## NO adsorbed on chlorinated monoclinic HfO2(-111), with 2.3 terminal Cl and 6.9 bridging Cl per nm², coverage 0.76 per nm², intact
r²SCAN+rVV10 results
shortest adsorbate-surface N(ads)···Cl(surf) contact (non-bonded): 3.13 Å
largest Δd(N-O) on adsorption: -0.003 Å